Simulation summary

crystal; symmetry; system; functional; result
Zn₃Fe₂SiS₈; P2₁; -; r²SCAN; "shear modulus 24 GPa; Young's modulus 61 GPa"
MgSn₅N₄; R3̄m; -; r2SCAN+rVV10; formation energy -0.09 eV/atom
Ba₂SiSb₆; C2/m; -; r²SCAN; "density 5.68 g/cm³; energy above competing phases 209 meV/atom; cohesive energy 3.08 eV/atom; states at Fermi level 0.33 per eV per atom"
CuAuCdO; P4/nmm; -; r²SCAN; net magnetic moment 0.00 μB/atom
Nd₂PdBi; P2₁/c; no spin; r²SCAN; volume 27.8 Å³/atom
Fe₆InRh₅O₁₈; P3; -; r2SCAN+U; net moment per magnetic atom with spins free to turn 0.00 μB
MoRe₂Si; Fm3̄m; -; GGA-PBEsol; "density 14.68 g/cm³; energy above competing phases 257 meV/atom; states at Fermi level 0.74 per eV per atom"
KCuS; P6₃/mmc; -; HSE; calculated band gap 1.73 eV